First-principles data

formula & space group & theory & remark & Debye temperature from elastic wave velocities [K] \\
\hline
CaKRbH4 & I4mm, tetragonal & DFT (LDA) & - & 324.4 \\
Y4Al3N7 & R3m & DFT (r2SCAN) & - & 617.1 \\
Cu2BeBr4 & I-42m, tetragonal & GFN1-xTB (tight binding) & - & 176.1 \\
AlGa3PSb3 & Pmm2, orthorhombic & DFT-PBEsol & - & 288.8 \\
RbCsH2I4 & I422, tetragonal & DFT-PBEsol & - & 105.4 \\
Sc2SeP & R3m, rhombohedral & DFT-PBEsol & - & 465.7 \\
VK2Cl3F & Immm, orthorhombic & DFT-PBEsol & not the ground state & 275.5 \\
M'-lutetium orthotantalate & P2/c, monoclinic & DFT (r2SCAN) & - & 405.4 \\